Computed values

strontium(0001) contact to Cu2CdSiTe4(110) by r²SCAN+rVV10 with HSE06 band edges (remark: this method failed a lab check: a barrier's change between two metals on one substrate) -> electron barrier 0.49 eV, hole barrier 0.65 eV
Pm-3m Fe4N(111) on Fm-3m K2S(111) by r²SCAN+rVV10 with HSE06 band edges (remark: this method failed a lab check: a barrier's change between two metals on one substrate) -> electron barrier 0.88 eV, hole barrier 2.48 eV
titanium monosilicide (210) contact to boron arsenide (110) by r²SCAN+rVV10 with HSE06 band edges (remark: this method failed a lab check: a barrier's change between two metals on one substrate) -> electron barrier 1.17 eV, hole barrier 0.58 eV
dicobalt silicide/silicon(111) by r²SCAN with HSE06 band edges -> electron barrier 0.64 eV, hole barrier 0.47 eV
Ru2Si/SiGe(110) by r²SCAN with HSE06 band edges -> electron barrier 0.86 eV, hole barrier 0.18 eV
monolayer ZrS2 on Sn(100) by r²SCAN+rVV10 with HSE06 band edges (remark: this method failed a lab check: a barrier's change between two contacts, against spectra) -> electron barrier 0.312 eV, hole barrier 1.674 eV
Y5Ge3/InAlAs2(001) by r²SCAN with HSE06 band edges (remark: this method failed its lab check) -> electron barrier 0.23 eV, hole barrier 1.13 eV
TiPt8/3C-SiC(001) by r²SCAN with HSE06 band edges (remark: this method failed its lab check) -> electron barrier 0.71 eV, hole barrier 1.51 eV
V3Ge(100) contact to titanium trisulfide (001) by r²SCAN+rVV10 with HSE06 band edges (remark: this method failed a lab check: a barrier's change between two metals on one substrate) -> electron barrier 0.06 eV, hole barrier 1.02 eV
R-3m Pt3Te4(0001) on I-42d ZnSnAs2(110) by r²SCAN+rVV10 with HSE06 band edges (remark: this method failed a lab check: a barrier's change between two metals on one substrate) -> electron barrier 0.34 eV, hole barrier 0.30 eV
Pd2As/germanium(110) by r²SCAN with HSE06 band edges (remark: this method failed its lab check) -> electron barrier 0.62 eV, hole barrier 0.04 eV
MoIr3/aluminum nitride (0001) by r²SCAN with HSE06 band edges (remark: this method failed its lab check) -> electron barrier 3.24 eV, hole barrier 2.36 eV
a-Sc0.6Sr0.4O0.79N0.34/4H-SiC stack by r²SCAN with hybrid band edges (remark: a learned potential made the glass; this method failed a lab check: barrier for electrons) -> electron barrier 0.147 eV
monolayer GeSe on Cu(111) by r²SCAN+rVV10 with HSE06 band edges (remark: this method failed a lab check: a barrier's change between two contacts, against spectra) -> electron barrier 0.92 eV, hole barrier 0.95 eV
Sc2Pt/aluminum nitride (10-10) by r²SCAN with HSE06 band edges (remark: this method failed its lab check) -> electron barrier 1.97 eV, hole barrier 3.64 eV
MgY on AlGaN2(10-10) by r²SCAN with HSE06 band edges (remark: this method failed its lab check) -> electron barrier 1.80 eV, hole barrier 2.38 eV
Ag(111) on K-ended KMgF3(001) (cubic perovskite structure) by r²SCAN+rVV10 with HSE06 band edges -> electron barrier 5.33 eV
gold(111)/lanthanum oxyorthosilicate (−101) (X1 oxyorthosilicate type) by r²SCAN+rVV10 with HSE06 band edges -> electron barrier 3.56 eV
a-Hf0.8Al0.2O1.16N0.5/4H-SiC stack by r²SCAN with hybrid band edges (remark: a learned potential made the glass; this method failed a lab check: barrier for electrons) -> electron barrier 0.06 eV
I41md NbAs(101) on P-6m2 GaSe(0001) by r²SCAN+rVV10 with HSE06 band edges (remark: this method failed a lab check: a barrier's change between two metals on one substrate) -> electron barrier 0.45 eV, hole barrier 1.33 eV
Yb3Si5/diamond(001) by r²SCAN with HSE06 band edges (remark: this method failed its lab check) -> electron barrier 4.49 eV, hole barrier 0.80 eV
P-421c Pd4S(100) on P63mc ZnO(11-20) by r²SCAN+rVV10 with HSE06 band edges (remark: this method failed a lab check: a barrier's change between two metals on one substrate) -> electron barrier 0.47 eV, hole barrier 2.05 eV
palladium(111)/ML MoSi2N4 contact by r²SCAN+rVV10 with HSE06 band edges (remark: this method failed a lab check: a barrier's change between two contacts, against spectra) -> electron barrier 0.711 eV, hole barrier 1.666 eV
rhodium monotelluride/4H-SiC(000-1) by r²SCAN with HSE06 band edges (remark: this method failed its lab check) -> electron barrier 1.71 eV, hole barrier 1.43 eV